Computed values

When the vapor-phase ligand metathesis of MoO₂I₂ with TiCl₄ giving MoO₂ClI and TiCl₃I is calculated with ωB97M-V//ωB97X-D3(BJ) (remark: not checked against measurements), the enthalpy change from reactants to products at 298 K is 12.6 kJ/mol, the Gibbs free energy of reaction at 100 °C and 1 bar is 6.2 kJ/mol, the Gibbs free energy of reaction at 200 °C and 1 bar is 4.7 kJ/mol, the Gibbs free energy of reaction at 300 °C and 1 bar is 3.1 kJ/mol and the Gibbs free energy of reaction at 400 °C and 1 bar is 1.6 kJ/mol.
When the vapor-phase ligand metathesis of GeH₃Cl with SiH₄ giving GeH₄ and SiH₃Cl is calculated with r2SCAN-D4//ωB97X-D3(BJ) (remark: not checked against measurements), the enthalpy change from reactants to products at 298 K is -21.9 kJ/mol.
We ran ωB97M-V//ωB97X-D3(BJ) on the vapor-phase ligand metathesis of BBr₃ with GeH₄ giving BHBr₂ and GeH₃Br (remark: not checked against measurements) and found that its enthalpy change from reactants to products at 298 K is -11.6 kJ/mol, its Gibbs free energy of reaction at 100 °C and 1 bar is -21.0 kJ/mol, its Gibbs free energy of reaction at 200 °C and 1 bar is -23.5 kJ/mol, its Gibbs free energy of reaction at 300 °C and 1 bar is -26.0 kJ/mol and its Gibbs free energy of reaction at 400 °C and 1 bar is -28.5 kJ/mol.
When the gas-phase reaction MoF₅ + CH₃OH → Mo(CH₃O)F₄ + HF is calculated with r2SCAN-D4//ωB97X-D3(BJ) (remark: the same calculation in ωB97M-V missed its lab check on transition metals' reaction enthalpies), the enthalpy change from reactants to products at 298 K is -27.5 kJ/mol.
We ran CCSD(T)//ωB97X-D3(BJ) on the vapor-phase ligand metathesis of HfI₄ with GeH₄ giving HfHI₃ and GeH₃I (remark: not checked against measurements) and found that its enthalpy change from reactants to products at 298 K is 122.3 kJ/mol.
When the gas-phase reaction Hf(NH₂)₃Cl + NH₃ → Hf(NH₂)₄ + HCl is calculated with CCSD(T)//ωB97X-D3(BJ) (remark: the same calculation in ωB97M-V missed its lab check on transition metals' reaction enthalpies), the enthalpy change from reactants to products at 298 K is 107.0 kJ/mol.
We ran r2SCAN-D4//ωB97X-D3(BJ) on the gas-phase abstraction Rh(EtCp)(cod) + H → Rh(cyclo[C(CH2CH2)CHCHCHCH])(cod) + H2 (cod: 1,5-cyclooctadiene) (remark: the same calculation in ωB97M-V missed its lab check on transition metals' reaction enthalpies) and found that its enthalpy change from reactants to products at 298 K is -26.2 kJ/mol.
When the gas-phase ligand transfer Pt(CH₃)₂(1,5-cod) + AlI₃ → Pt(CH₃)(1,5-cod)I + Al(CH₃)I₂ (cod: 1,5-cyclooctadiene) is calculated with ωB97M-V//ωB97X-D3(BJ) (remark: not checked against measurements), the enthalpy change from reactants to products at 298 K is -25.4 kJ/mol, the Gibbs free energy of reaction at 100 °C and 1 bar is -35.3 kJ/mol, the Gibbs free energy of reaction at 200 °C and 1 bar is -37.6 kJ/mol, the Gibbs free energy of reaction at 300 °C and 1 bar is -39.9 kJ/mol and the Gibbs free energy of reaction at 400 °C and 1 bar is -42.1 kJ/mol.
When the gas-phase abstraction Co(Me-amd)2 + CH3 → Co(CH3NC(CH3)NCH2)(Me-amd) + CH4 (Me-amd: N,N'-dimethylacetamidinate) is calculated with ωB97M-V//ωB97X-D3(BJ) (remark: this method missed its lab check on transition metals' reaction enthalpies; spin-contaminated), the enthalpy change from reactants to products at 298 K is -85.5 kJ/mol, the Gibbs free energy of reaction at 100 °C and 1 bar is -81.9 kJ/mol, the Gibbs free energy of reaction at 200 °C and 1 bar is -80.6 kJ/mol, the Gibbs free energy of reaction at 300 °C and 1 bar is -79.2 kJ/mol and the Gibbs free energy of reaction at 400 °C and 1 bar is -77.6 kJ/mol.
When the gas-phase ligand exchange Ru(acac)2(CO)2 + Al(CH3)3 → Ru(acac)(CH3)(CO)2 + Al(acac)(CH3)2 (acac: acetylacetonate) is calculated with ωB97M-V//ωB97X-D3(BJ) (remark: not checked against measurements), the enthalpy change from reactants to products at 298 K is -131.3 kJ/mol, the Gibbs free energy of reaction at 100 °C and 1 bar is -135.1 kJ/mol, the Gibbs free energy of reaction at 200 °C and 1 bar is -137.2 kJ/mol, the Gibbs free energy of reaction at 300 °C and 1 bar is -139.4 kJ/mol and the Gibbs free energy of reaction at 400 °C and 1 bar is -141.8 kJ/mol.
We ran r2SCAN-D4//ωB97X-D3(BJ) on the vapor-phase ligand metathesis of TiH₂Br₂ with BH₃ giving TiH₃Br and BH₂Br (remark: not checked against measurements) and found that its enthalpy change from reactants to products at 298 K is 124.6 kJ/mol.
When the vapor-phase ligand metathesis of SiH₂ClCH₂CH₃ with Zn(C₂H₅)₂ giving SiH₂(CH₂CH₃)₂ and Zn(C₂H₅)Cl is calculated with CCSD(T)//ωB97X-D3(BJ) (remark: not checked against measurements), the enthalpy change from reactants to products at 298 K is -64.8 kJ/mol.
When the gas-phase reaction TiF₄ + HBr → TiBrF₃ + HF is calculated with r2SCAN-D4//ωB97X-D3(BJ) (remark: the same calculation in ωB97M-V missed its lab check on transition metals' reaction enthalpies), the enthalpy change from reactants to products at 298 K is 30.2 kJ/mol.
When the gas-phase abstraction Co(acac)2 + Cl → Co(CH3C(O)CHC(CH2)O)(acac) + HCl (acac: acetylacetonate) is calculated with PW6B95-D3(BJ)//ωB97X-D3(BJ) (remark: the same calculation in ωB97M-V missed its lab check on transition metals' reaction enthalpies), the enthalpy change from reactants to products at 298 K is -43.1 kJ/mol.
When the gas-phase protolysis MoO2(acac)2 + HCl → MoO2(acac)Cl + Hacac (Hacac: acetylacetone (enol), acac: acetylacetonate) is calculated with PBE0-D3(BJ)//ωB97X-D3(BJ) (remark: the same calculation in ωB97M-V missed its lab check on transition metals' reaction enthalpies), the enthalpy change from reactants to products at 298 K is 1.7 kJ/mol.
We ran ωB97M-V//ωB97X-D3(BJ) on the gas-phase oxidative addition of H₂O to Ir(CH₂CHCH₂)(CO)₂ to form IrH(CH₂CHCH₂)(OH)(CO)₂ (remark: this method missed its lab check on transition metals' reaction enthalpies) and found that its enthalpy change from reactants to products at 298 K is 22.3 kJ/mol, its Gibbs free energy of reaction at 100 °C and 1 bar is 80.5 kJ/mol, its Gibbs free energy of reaction at 200 °C and 1 bar is 95.8 kJ/mol, its Gibbs free energy of reaction at 300 °C and 1 bar is 111.0 kJ/mol and its Gibbs free energy of reaction at 400 °C and 1 bar is 125.9 kJ/mol.
We ran r2SCAN-D4//ωB97X-D3(BJ) on the gas-phase abstraction Ir(EtCp)(CO)2 + H → Ir(cyclo[C(CHCH3)CHCHCHCH])(CO)2 + H2 (remark: the same calculation in ωB97M-V missed its lab check on transition metals' reaction enthalpies) and found that its enthalpy change from reactants to products at 298 K is -83.9 kJ/mol.
We ran r2SCAN-D4//ωB97X-D3(BJ) on the gas-phase protolysis Mo((CH3)3CN)2(N(CH3)2)2 + CH3CH(CH3)OH → Mo(CH3CH(CH3)O)((CH3)3CN)2(N(CH3)2) + HN(CH3)2 (remark: the same calculation in ωB97M-V missed its lab check on transition metals' reaction enthalpies) and found that its enthalpy change from reactants to products at 298 K is -35.8 kJ/mol.
We ran ωB97M-V//ωB97X-D3(BJ) on the gas-phase reaction SiHCl₃ + CH₃CH₂OH → SiCl₃OCH₂CH₃ + H₂ and found that its enthalpy change from reactants to products at 298 K is -108.5 kJ/mol, its Gibbs free energy of reaction at 100 °C and 1 bar is -90.9 kJ/mol, its Gibbs free energy of reaction at 200 °C and 1 bar is -85.8 kJ/mol, its Gibbs free energy of reaction at 300 °C and 1 bar is -80.9 kJ/mol and its Gibbs free energy of reaction at 400 °C and 1 bar is -76.0 kJ/mol.
We ran ωB97M-V//ωB97X-D3(BJ) on the gas-phase reaction of HfF₄ with CH₃CH(CH₃)OH to form Hf(CH₃CH(CH₃)O)F₃ by proton transfer and HF elimination (remark: this method missed its lab check on transition metals' reaction enthalpies) and found that its enthalpy change from reactants to products at 298 K is 27.0 kJ/mol, its Gibbs free energy of reaction at 100 °C and 1 bar is 30.2 kJ/mol, its Gibbs free energy of reaction at 200 °C and 1 bar is 32.0 kJ/mol, its Gibbs free energy of reaction at 300 °C and 1 bar is 33.8 kJ/mol and its Gibbs free energy of reaction at 400 °C and 1 bar is 35.8 kJ/mol.
When the gas-phase ligand exchange Hf(N(CH3)2)3Cp + SiH2Cl2 → Hf(N(CH3)2)2CpCl + SiH2ClN(CH3)2 is calculated with PBE0-D3(BJ)//ωB97X-D3(BJ) (remark: not checked against measurements), the enthalpy change from reactants to products at 298 K is -94.8 kJ/mol.
We ran CCSD(T)//ωB97X-D3(BJ) on the gas-phase protolysis SnCl2 + CH3CH(CH3)OH → Sn(CH3CH(CH3)O)Cl + HCl and found that its enthalpy change from reactants to products at 298 K is 39.6 kJ/mol.
We ran ωB97M-V//ωB97X-D3(BJ) on the gas-phase reaction SiBr₂Cl₂ + HCl → SiBrCl₃ + HBr and found that its enthalpy change from reactants to products at 298 K is -7.3 kJ/mol, its Gibbs free energy of reaction at 100 °C and 1 bar is -6.5 kJ/mol, its Gibbs free energy of reaction at 200 °C and 1 bar is -6.4 kJ/mol, its Gibbs free energy of reaction at 300 °C and 1 bar is -6.3 kJ/mol and its Gibbs free energy of reaction at 400 °C and 1 bar is -6.2 kJ/mol.
When the vapor-phase ligand metathesis of BH₂Br with SiH₄ giving BH₃ and SiH₃Br is calculated with PBE0-D3(BJ)//ωB97X-D3(BJ) (remark: not checked against measurements), the enthalpy change from reactants to products at 298 K is 8.1 kJ/mol.
We ran PW6B95-D3(BJ)//ωB97X-D3(BJ) on the vapor-phase ligand metathesis of WH₂Cl₃ with BH₃ giving WH₃Cl₂ and BH₂Cl (remark: not checked against measurements; a structure keeps a stray imaginary mode; strong spin-orbit coupling is left out) and found that its enthalpy change from reactants to products at 298 K is 7.4 kJ/mol.
We ran PBE0-D3(BJ)//ωB97X-D3(BJ) on the gas-phase formation of IrH(acac)(PH₂)(CO) from Ir(acac)(CO) and PH₃ via oxidative addition (acac: acetylacetonate) (remark: the same calculation in ωB97M-V missed its lab check on transition metals' reaction enthalpies) and found that its enthalpy change from reactants to products at 298 K is -211.5 kJ/mol.
When the addition reaction Ta((CH₃)₃CN)(N(CH₃)₂)3(g) + SiH₄(g) → Ta((CH₃)₃CNH)(N(CH₃)₂)3(SiH₃)(g) is calculated with ωB97M-V//ωB97X-D3(BJ) (remark: not checked against measurements), the enthalpy change from reactants to products at 298 K is 16.8 kJ/mol, the Gibbs free energy of reaction at 100 °C and 1 bar is 73.2 kJ/mol, the Gibbs free energy of reaction at 200 °C and 1 bar is 88.0 kJ/mol, the Gibbs free energy of reaction at 300 °C and 1 bar is 102.5 kJ/mol and the Gibbs free energy of reaction at 400 °C and 1 bar is 116.7 kJ/mol.
We ran PW6B95-D3(BJ)//ωB97X-D3(BJ) on the gas-phase protolysis Pt(CH3)2(cod) + H2O2 → Pt(CH3)(OOH)(cod) + CH4 (cod: 1,5-cyclooctadiene) (remark: the same calculation in ωB97M-V missed its lab check on transition metals' reaction enthalpies) and found that its enthalpy change from reactants to products at 298 K is -56.4 kJ/mol.
When the vapor-phase ligand metathesis of TiBr₄ with TiCl₄ giving TiBr₃Cl and TiBrCl₃ is calculated with PBE0-D3(BJ)//ωB97X-D3(BJ) (remark: not checked against measurements), the enthalpy change from reactants to products at 298 K is 0.2 kJ/mol.
We ran PBE0-D3(BJ)//ωB97X-D3(BJ) on the gas-phase protolysis Ti(N(CH3)2)3Cp + HCOOH → Ti(N(CH3)2)3(HCOO) + CpH (remark: the same calculation in ωB97M-V missed its lab check on transition metals' reaction enthalpies) and found that its enthalpy change from reactants to products at 298 K is -22.9 kJ/mol.
We ran CCSD(T)//ωB97X-D3(BJ) (ωB97X-V for some structures) on the gas-phase oxidative addition of N₂H₄ to Ni(CO)₃ to form Ni(NH₂)₂(CO)₃ (remark: the same calculation in ωB97M-V missed its lab check on transition metals' reaction enthalpies; a species has a lower, rearranged form; a species is a high-lying triplet, not what would really form) and found that its enthalpy change from reactants to products at 298 K is 112.7 kJ/mol.
We ran r2SCAN-D4//ωB97X-D3(BJ) on the abstraction Zn(C₂H₅)₂(g) + Cl(g) → Zn(CH₃CH)(C₂H₅)(g) + HCl(g) and found that its enthalpy change from reactants to products at 298 K is -51.7 kJ/mol.